compound	symmetry	system	functional	remark	E_vac − EF [eV]
monoclinic Co2Cu5 (0 0 1)	C2/m	7.6 Å slab	HSE06	-	4.3
Mo3S2Se4	-	As-on-S substitution (site 2 of 2) in a sheet, 25% As substitution	r2SCAN	doubtful	5.5
Zr4ZnIn	C2/m	(110) surface, 14.5 Å film	PBEsol	-	3.9
TaPd2	I4/mmm	(001) surface, 4.2 Å film	HSE06	-	5.0